With r²SCAN, we obtain for SnSiGe2O8 (P-1) (biaxial ε∥ = +1%, (001) plane) an electron effective mass of 0.28 m_e.

With PBE, we obtain for a sheet of ZrTaSe4 (+0.8% biaxial strain in its plane) a mean distance to the nearest neighbour of 2.637 Å, a height between the outermost atoms of 3.259 Å, a shortest distance from Ta to its first shell of neighbours of 2.620 Å and a longest distance from Ta to its first shell of neighbours of 2.633 Å.

Calculations on CaCu5-type LaCo5 (P6/mmm) (at 3 GPa) with PBEsol yield a computed band gap of 0.00 eV.

Calculations on Mg2Lu (P63/mmc) with MACE-MPA-0 (machine-learned potential) yield a volume of 25.4 Å³/atom.

With PET-OMat-S (machine-learned potential), we obtain for MoAl2 (P4/mmm) (biaxial ε∥ = +1.5%, (001) plane) a volume of 19.6 Å³/atom.

Calculations on Ba3HfSn2O9 (P4/mmm) (uniaxial [110] strain of +0.5%) with PBEsol yield a volume of 14.1 Å³/atom.

Calculations on HfCo6Ge3Si3 (P-6m2) with PBEsol yield a density of states within about 0.4 eV of the Fermi level of 0.672 states/eV per atom.

Calculations on GeSi3O8 (P-4) with HSE06@PBE yield a computed band gap of 7.11 eV.

Calculations on Ba2ZnTeO6 (Fm-3m) with PBE yield a volume of 14.0 Å³/atom.

With PBE, we obtain for Pb2AlTaO6 (Fm-3m) an electron effective mass of 0.28 m_e.

With LDA, we obtain for Pt3ISn2N (R3m) (remark: doubtful: it includes the strain energy of another functional's geometry) a formation energy of -0.04 eV/atom.

Calculations on MnAgAl4 (I4/mmm) with PBE yield a computed band gap of 0.00 eV.

Calculations on SnGe2 (P3m1) with MACE-MPA-0 (machine-learned potential) yield a shear modulus (Hill average) of 23.69 GPa, a Young's modulus (Hill average) of 62.55 GPa, an elastic constant C11 of 92.97 GPa, an elastic constant C12 of 42.55 GPa, an elastic constant C13 of 37.61 GPa and an elastic constant C33 of 100.0 GPa.

Calculations on La3Sn (Pm-3m) with PET-MAD-S 1.6 (machine-learned potential) yield a longitudinal speed of sound in a polycrystal of 2.940 km/s, a transverse speed of sound in a polycrystal of 1.283 km/s and an elastic Debye temperature of 135.4 K.

With r²SCAN, we obtain for Mg4TeSe3 (R3m) an electron effective mass of 0.21 m_e.

With LDA, we obtain for In3Ga5N4As4 (P3m1) (remark: doubtful: it includes the strain energy of another functional's geometry) a formation energy of -0.12 eV/atom.

Calculations on Cd2SeTe (P3m1) (biaxial ε∥ = +3%, (0001) plane) with GW (G0W0 from PBE) yield a computed band gap of 0.69 eV.

With r²SCAN, we obtain for LaBiAl2O6 (P42/mcm) (biaxial ε∥ = -3%, (001) plane) an electron effective mass of 0.43 m_e.

With r²SCAN, we obtain for Cs4Mn3CoF12 (R-3m) a magnetic moment of 0.10 μB/atom.

Calculations on Ta3C2 (P63/mmc) with r²SCAN yield a formation energy of -0.44 eV/atom.

With MACE-MPA-0 (machine-learned potential), we obtain for Hf2TiVN4 (P2/m) (-1.6% biaxial strain in the (001) plane) a volume of 10.3 Å³/atom.

When Ge (Fd-3m) is measured, the bulk modulus is 76 GPa (isotropic aggregate from single-crystal elastic data). Calculations on 4H-germanium with vdW-DF-cx yield a bulk modulus of 63 GPa.

Calculations on LiEuHfWO6 (F-43m) with PBEsol (remark: doubtful) yield a density of states within about 0.2 eV of the Fermi level of 0.303 states/eV per atom and a spin polarisation near the Fermi level of 29.70 %.

With optB88-vdW, we obtain for MoSSe (P63mc) a volume of 19.9 Å³/atom.